DFT results

formula; space group; functional; result
tetragonal Ga₄NbTi₂; No. 139; r2SCAN; "average QTAIM charge of Ti 1.09 e; average QTAIM charge of Nb 0.85 e; average QTAIM charge of Ga -0.76 e"
tetragonal GaNi₉Si₂; No. 123; r2SCAN; "average QTAIM charge of Ni -0.15 e; average QTAIM charge of Ga 0.46 e; average QTAIM charge of Si 0.46 e"
orthorhombic ordered YGa₁.₅Al₀.₅; No. 69; r2SCAN; "average QTAIM charge of Y 1.63 e; average QTAIM charge of Ga -1.35 e; average QTAIM charge of Al 0.78 e"
hexagonal YNiO₃ (yttrium nickelate); No. 185; r2SCAN+U; "average QTAIM charge of Y 2.24 e; average QTAIM charge of Ni 1.44 e; average QTAIM charge of O -1.23 e"